First-principles data

Ru(tmm)(CO)3 adsorbed on Ru(0001) precovered with 5.0 O per nm², 1.59 nm² cell, tmm: trimethylenemethane by rev-vdW-DF2 (remark: this method missed its lab check on clean surfaces; an adsorbed state may be short-lived) → coverage-induced change in adsorption energy from the clean surface (positive if weaker) 0.82 eV
Rh(C2H4)2Cp adsorbed on Rh(111) precovered with 10.2 O per nm², 1.57 nm² cell by RPBE//rev-vdW-DF2 (remark: the same calculation in rev-vdW-DF2 missed its lab check on clean surfaces; it binds differently on the clean surface) → coverage-induced change in adsorption energy from the clean surface (positive if weaker) 0.19 eV
MoOCl4 adsorbed on Mo(110) precovered with 8.0 Cl per nm², 1.12 nm² cell by optB88-vdW//rev-vdW-DF2 (remark: the same calculation in rev-vdW-DF2 missed its lab check on clean surfaces; the layer rearranges into a higher form than its reference, and a lower one may exist; an adsorbed state may be short-lived; it may split as it lands; it binds differently on the clean surface) → coverage-induced change in adsorption energy from the clean surface (positive if weaker) 4.55 eV